DFT results

We ran PBEsol+D3(BJ) on KCdBi (#129) and found that its heat of formation is -0.32 eV per atom.